* AlInMnS4 (I-4): r2SCAN with spin–orbit coupling orbital moment μL of Mn for spins parallel to [1 −0.01 −0.02] 0.004 μB, orbital moment μL of Mn for spins parallel to [0.07 1 0.90] 0.005 μB
* Mn2PtRh (I4/mmm): r2SCAN with spin–orbit coupling Mn orbital magnetic moment (spin quantization axis along c) 0.017 μB, m_orb(Mn) for M ∥ a 0.020 μB
* NbNi2Pt8 (C2/m): r2SCAN with spin–orbit coupling orbital magnetic moment of niobium with spins along [403] 0.001 μB, orbital magnetic moment of nickel with spins along [403] 0.037 μB, Nb orbital moment for magnetization along the b axis -0.018 μB, Ni orbital moment for magnetization along the b axis 0.034 μB
* Fe14IrNi (Cmmm): r2SCAN with spin–orbit coupling Ni orbital moment for magnetization along the b axis 0.059 μB, Ir orbital moment for magnetization along the b axis 0.070 μB, Ir orbital magnetic moment (spin quantization axis along c) 0.072 μB